Simulation summary

rev-vdW-DF2//r²SCAN+rVV10 run on a-SiO2 with a surface OH coverage of 4.1 per nm², reaction O-[C3H9Si]* + SiH2(NEt2)2 → O-SiH2(NEt2)* + [C3H9Si]NEt2 (SiH2(NEt2)2 = bis(diethylamino)silane) at a full inhibitor layer of (dimethylamino)trimethylsilane (bound by SiMe3(NMe2) + H* → SiC3H9* + C2H7N; 2.8 per nm²), less one molecule per cell,, slab cell with a surface area of 1.45 nm² (remark: not checked against measurements; from a constrained structure, not a true saddle; one patch of a glass that a learned potential made; the slab has a lower form) finished: transition-state energy relative to the separated reactants = 1.50 eV, activation energy Ea referenced to the adsorbed state = 2.14 eV